{"compound": "Sn(100)/rock salt-type NaCl(001) interface", "method": "r2SCAN+rVV10", "remark": "this method failed a lab check: a work of adhesion's change between two substrates", "work of separation [J m-2]": 0.26, "effective work of adhesion min(W_sep, 2γ_metal) [J m-2]": 0.26, "wetting angle [deg]": 125}
{"compound": "Nb(110) on TiO2-ended BaTiO3(001) (cubic perovskite structure)", "method": "r2SCAN+rVV10 with HSE06 band edges", "electron Schottky barrier [eV]": 0.08}
{"compound": "crystalline NbTa on amorphous Al2O3 with 2 O/nm² between them", "method": "r2SCAN with HSE06 band edges", "remark": "a learned potential made the glass; doubtful", "hole Schottky barrier [eV]": 4.382}
{"compound": "largely disordered IrTi/a-Al2O3 stack, with 7 interfacial O atoms per nm²", "method": "DFT (r2SCAN)", "remark": "a learned potential made the glass", "work function Φ of the detached electrode [eV]": 4.637}
{"compound": "WN(10-10)/SrF2(111) interface", "method": "r2SCAN+rVV10", "minimum interfacial distance [Å]": 2.11, "interface dipole potential [eV]": 1.36}
{"compound": "interface between YGe and AlGaN2(0001)", "method": "DFT (r2SCAN)", "interfacial energy per unit area (γ_int) [J m-2]": 1.06}
{"compound": "a-Mg0.9P0.1O1.15/GaN interface", "method": "dielectric-dependent PBE0", "remark": "a learned potential made the glass", "calculated band gap of the dielectric [eV]": 6.278}
{"compound": "Hf2Si(101)/La2Hf2O7(110) interface", "method": "r2SCAN+rVV10", "remark": "this method failed a lab check: work of separation", "work of separation [J m-2]": 1.26}
{"compound": "crystalline Pt3Nb on amorphous ZrO2 with 4.5 O/nm² between them", "method": "r2SCAN with HSE06 band edges", "remark": "a learned potential made the glass; doubtful", "hole Schottky barrier [eV]": 2.751}
{"compound": "TiZn2 on InGaP2(001)", "method": "DFT (r2SCAN)", "interfacial energy per unit area (γ_int) [J m-2]": 0.15}
{"compound": "PtSi(101)/Cr(111) interface", "method": "r2SCAN+rVV10", "work of separation [J m-2]": 3.99, "minimum interfacial distance [Å]": 2.42, "contact potential difference Φ(PtSi) − Φ(Cr) [eV]": 1.33}
{"compound": "interface between TiCu2Al and Si(111)", "method": "r2SCAN with HSE06 band edges", "remark": "this method failed its lab check", "electron Schottky barrier [eV]": 0.19, "hole Schottky barrier [eV]": 0.93}
{"compound": "P212121 BaGeO3(001) on P-4m2 InGaAs2(001) [zincblende (100)]", "method": "r2SCAN+rVV10 with HSE06 band edges", "valence band offset (BaGeO3 relative to InGaAs2) [eV]": -3.76, "conduction band offset (BaGeO3 relative to InGaAs2) [eV]": 1.19}
{"compound": "Hf(0001) on NaCl(001) (rock salt structure)", "method": "r2SCAN+rVV10 with HSE06 band edges", "electron Schottky barrier [eV]": 1.92}
{"compound": "monolayer HfSe3 stacked on monolayer BiITe", "method": "r2SCAN+rVV10", "adhesion energy [meV/Å²]": 13.94, "vertical distance between the layers [Å]": 3.618, "interface dipole energy [eV]": -0.031}
{"compound": "LuPd(110)/InSbS3(001) interface", "method": "r2SCAN+rVV10", "remark": "this method failed a lab check: work of separation", "work of separation [J m-2]": 1.76}
{"compound": "monoclinic MoO2(10-1)/hexagonal Si3N4(10-10) stack", "method": "r2SCAN+rVV10 with HSE06 band edges", "remark": "this method failed a lab check: a barrier's change between two metals on one substrate", "electron Schottky barrier [eV]": 4.28, "hole Schottky barrier [eV]": 1.51}
{"compound": "Cmcm Sr2Ta2O7(010) on P63/mmc InGaO3(11-20)", "method": "r2SCAN+rVV10 with HSE06 band edges", "valence band offset (Sr2Ta2O7 relative to InGaO3) [eV]": -0.60, "conduction band offset (Sr2Ta2O7 relative to InGaO3) [eV]": 0.46}
{"compound": "Ti2AlC(0001)/MgGeP2(110) interface", "method": "r2SCAN+rVV10", "remark": "this method failed a lab check: work of separation", "work of separation [J m-2]": 3.33}
{"compound": "largely disordered PbRu/a-ZrO2 stack, with 2 interfacial O atoms per nm²", "method": "DFT (r2SCAN)", "remark": "a learned potential made the glass", "work function Φ of the detached electrode [eV]": 4.536, "work of separation W_sep without relaxation [J m-2]": 1.456}
{"compound": "interface between YRh2 and Si(001)", "method": "DFT (r2SCAN)", "interfacial energy per unit area (γ_int) [J m-2]": -0.56}
{"compound": "Pmmn Ag3Sn(001) on Pbcn MgTe2O5(010)", "method": "r2SCAN+rVV10", "remark": "this method failed a lab check: work of separation", "work of separation [J m-2]": 0.51}
{"compound": "Fd-3m SrPd2(100) on Cmcm TiSi2(010)", "method": "r2SCAN+rVV10", "work of separation [J m-2]": 2.97, "minimum interfacial distance [Å]": 2.37, "contact potential difference Φ(SrPd2) − Φ(TiSi2) [eV]": -1.44}
{"compound": "RuAl(110)/rock salt-type KCl(001) interface", "method": "r2SCAN+rVV10 with HSE06 band edges", "electron Schottky barrier [eV]": 2.28}
{"compound": "GaP(100) on ZnGeAs2(100), fit 3", "method": "r2SCAN+rVV10 with dielectric-dependent hybrid r2SCAN band edges", "remark": "not checked against measurements", "valence band offset (GaP relative to ZnGeAs2) [eV]": -0.63, "conduction band offset (GaP relative to ZnGeAs2) [eV]": 0.70}
{"compound": "a-Al0.8Ga0.2O1.5/4H-SiC interface", "method": "r2SCAN with hybrid band edges", "remark": "a learned potential made the glass", "hole barrier height [eV]": 2.971}
{"compound": "NaTaO3/KNbO3 grown on KNbO3(001)", "method": "a dielectric-dependent hybrid + spin-orbit coupling", "valence band offset (NaTaO3 relative to KNbO3) [eV]": -0.194, "calculated Eg(NaTaO3) [eV]": 4.049, "calculated Eg(KNbO3) [eV]": 2.889}
{"compound": "Fm-3m Co2FeGa(100) on P4/nmm PbBrF(001)", "method": "r2SCAN+rVV10 with HSE06 band edges", "remark": "this method failed a lab check: a barrier's change between two metals on one substrate", "hole Schottky barrier [eV]": 3.07}
{"compound": "interface between NiAs and ZnO(0001)", "method": "r2SCAN with HSE06 band edges", "remark": "this method failed its lab check", "electron Schottky barrier [eV]": -1.10, "hole Schottky barrier [eV]": 3.60}
{"compound": "TiO2(112) [I41/amd]/Sb2S3(100) interface", "method": "r2SCAN+rVV10", "work of separation [J m-2]": 0.24, "minimum interfacial distance [Å]": 2.52, "interface dipole potential [eV]": 0.38}
{"compound": "Cu(111)/Si-terminated 312 MAX-type Ti3SiC2(0001) interface", "method": "r2SCAN+rVV10", "work of separation [J m-2]": 3.37, "effective work of adhesion min(W_sep, 2γ_metal) [J m-2]": 3.37, "wetting angle [deg]": 35, "interface distance d_int [Å]": 1.93}
{"compound": "In0.125Al0.875N/AlN grown on AlN(0001)", "method": "HSE06 + spin-orbit coupling", "remark": "this method failed a lab check: barrier for holes", "valence band offset (In0.125Al0.875N relative to AlN) [eV]": 0.306}